Calculated properties

Formula & Symmetry & Functional & Result \\
\hline
Bi2MgRuO6 & P21/c & r2SCAN & shear modulus 66.9 GPa; Young's modulus 167 GPa; Poisson ratio 0.25; density 8.54 g/cm³; hydrostatic bulk modulus 110 GPa; universal anisotropy index 0.20 \\
Cl6CrFr2Na & Fm-3m, no. 225 & r2SCAN + SOC & magnetic anisotropy constant -0.0021 MJ/m³; magnetic anisotropy energy -0.0036 meV per magnetic atom \\
Al8EuFe4 & I4/mmm, no. 139 & r2SCAN & colour CIELAB (L*) 74; colour CIELAB (a*) 4; colour CIELAB (b*) -2; colour CIELAB (C*) 4 \\
Ag2La2Pt15 & R-3m, no. 166 & r2SCAN & interband ε2 (0.5 eV) 123; interband ε2 (0.75 eV) 64; interband ε2 (1 eV) 43; interband ε2 (1.25 eV) 37; interband ε2 (1.5 eV) 30; interband ε2 (2 eV) 20 \\
Co2FeNPd & P4/mmm, no. 123 & r2SCAN & magnetisation 1.40 T; spin polarisation at Fermi level -75 % \\
SiTe5Zr4 & C2/m, no. 12 & r2SCAN+rVV10 & elastic constant (C44) 43.5 GPa; elastic constant (C55) 30.6 GPa; elastic constant (C66) 34.1 GPa; elastic constant (C15) 5.0 GPa; elastic constant (C25) -6.7 GPa; elastic constant (C35) -6.2 GPa \\
GaIr2V & P4/mmm, no. 123 & r2SCAN & states at the Fermi level 0.39 per eV per atom \\
O13Sb6 & Imm2, no. 44 & HSE06 & computed least direct gap 3.66 eV; computed band gap with spin-orbit coupling 3.22 eV; computed least direct gap with spin-orbit coupling 3.66 eV \\